Computed values

Within PBEsol, tetragonal NiIn3 (P42/mnm, No. 136) is found to have a density of states within about 0.4 eV of the Fermi level of 0.475 states/eV per atom. Within HSE06, rhombohedral ZnSiO3 (R3m, No. 160) is found to have a lattice constant a of 3.130 Å and a lattice constant c of 16.62 Å. Within HSE06, a neutral As self-interstitial (As_i) in monoclinic La4BiAsSe2 (P2/m, No. 10) (32-atom supercell) is found to have a density of states within about 0.4 eV of the Fermi level of 0.340 states/eV per atom. trigonal CsCrVCl6 (P312, No. 149) was studied in PBEsol, where its volume equals 29 Å³ per atom. Within r²SCAN, triclinic CdCu5As2S6Se2 (P1, No. 1) (near pair) (remark: doubtful: the reference from which the result counts may be unsound) is found to have an interaction energy of the pair (negative for attraction) of 0.011 eV. The (100) surface of orthorhombic Zn3SSeTe (Imm2, No. 44) (d_slab = 6.1 Å) was studied in HSE06@PBE, where its calculated smallest direct gap equals 2.395 eV. The (11-20) surface of Mg3TiRh4 (R-3m) (10.9 Å film) was studied in PBEsol, where its surface energy equals 1.9 J/m². The (010) surface of monoclinic ordered Ga0.5Al0.5BP2 (Cm, No. 8) (d_slab = 8.7 Å) was studied in HSE06, where its calculated band gap equals 1.4 eV. Within r²SCAN, Al at the Sn position (AlSn) (site 1 of 3) in orthorhombic Sr2Cu3ZnSn4 (C222, No. 21) (on 1 of 12 sublattice sites) is found to have a substitution energy of 0.1 eV. monoclinic In3GaScAlP6 (C2, No. 5) was studied in MS0, where its energy of formation equals -0.5 eV per atom. Within LDA, CsRb3Ir2Cl2Br10 (Pmm2) (remark: doubtful: it includes the strain energy of another functional's geometry) is found to have an energy of formation of -1.4 eV per atom. A (110)-oriented film of VNi (~9 Å thick ({100} of the parent cubic lattice)) was studied in r²SCAN, where its density of states within about 0.2 eV of the Fermi level equals 1.226 states/eV per atom. Within LDA, tetragonal PtGaAl4 (I41/amd, No. 141) (remark: doubtful: it includes the strain energy of another functional's geometry) is found to have an energy of formation of -0.5 eV per atom. Within MS-B86bl, F substituting for O (site 1 of 2) in LaFeAl2O6 (R3) (16.7% F) (remark: not the ground state) is found to have a net spin moment of the cell of 4 μB and a largest spin moment on one atom of 3.583 μB. tetragonal Pd5Ag4Zn (P4/mmm, No. 123) was studied in HSE06, where its calculated band gap equals 0.0 eV. A neutral H interstitial defect (H_i) in orthorhombic Ti2TaAl9 (Fmmm, No. 69) (36-atom supercell) was studied in r2SCAN+rVV10, where its density of states within about 0.4 eV of the Fermi level equals 0.296 states/eV per atom. Within HSE06, orthorhombic NaSr3Sb2H (Immm, No. 71) is found to have a calculated band gap of 1.5 eV. Within r2SCAN+rVV10+SOC, trigonal HfSnPtS6 (P312, No. 149) is found to have an energy of formation of -0.9 eV per atom. tetragonal NbRh (P4/mmm, No. 123) was studied in PBEsol, where its density of states within about 0.4 eV of the Fermi level equals 0.832 states/eV per atom. Within rev-vdW-DF2, orthorhombic GaSeF (Pnnm, No. 58) is found to have a hole mass (harmonic mean over directions) of 0.785 m_e. monoclinic CoNiCu4 (Cm, No. 8) was studied in EAM (force field), where its lowest optical phonon at the zone centre (negative if imaginary) equals 106.3 cm⁻¹. The (010) surface of Sc2Te3 (P21/m) (8.1 Å film) was studied in PBEsol, where its surface energy equals 0.6 J/m². Within HSE06, Cd at the In position (CdIn) in cubic Sr3InO (Pm-3m, No. 221) (on 1 of 8 sublattice sites) (remark: doubtful) is found to have a substitution energy of 0.8 eV. Within PET-OMAD-S (machine-learned potential), ScPtPdZn (I-4m2) is found to have an elastic constant C44 of 75.80 GPa, a Poisson's ratio (Hill average) of 0.337, a longitudinal speed of sound in a polycrystal of 4.465 km/s, a transverse speed of sound in a polycrystal of 2.215 km/s and an elastic Debye temperature of 298.0 K. N at the O position (NO) (site 1 of 2) in monoclinic Pb2SeO4F2 (C2/c, No. 15) (on 1 of 16 sublattice sites) was studied in PBEsol, where its calculated gap between filled and empty levels equals 0.526 eV. Ir8Mg5CdSi2 (Amm2) was studied in HSE06, where its calculated band gap equals 0.0 eV. Within r2SCAN+rVV10, tetragonal Co4PdAl5 (P4/mmm, No. 123) is found to have a density of states within about 0.2 eV of the Fermi level of 0.302 states/eV per atom. Within HSE06, Sn at the Mg position (SnMg) in tetragonal SrMgIn2Al (I-4m2, No. 119) (on 1 of 5 sublattice sites) is found to have a density of states within about 0.4 eV of the Fermi level of 0.253 states/eV per atom. In at the Pb position (InPb) in orthorhombic SrCaPb (Pnma, No. 62) (on 1 of 8 sublattice sites) was studied in PBEsol (remark: doubtful: the moment doesn't fit the electron count, so bands are partly filled on this k-mesh), where its net spin moment of the cell equals 0.778 μB and its largest spin moment on one atom equals 0.152 μB. Within AM05, monoclinic Ti4GaGe7 (C2, No. 5) is found to have a density of states within about 0.4 eV of the Fermi level of 0.295 states/eV per atom. Within r²SCAN, a (0001)-oriented film of MgAg3 (thickness ~7 Å, Cu replacing the outermost Ag atoms) is found to have a work function of 4.0 eV. Within HISS, Fe substituting for V (site 2 of 4) in ZrNb3V8 (P3m1) (1 in 24) is found to have a density of states within about 0.4 eV of the Fermi level of 0.682 states/eV per atom.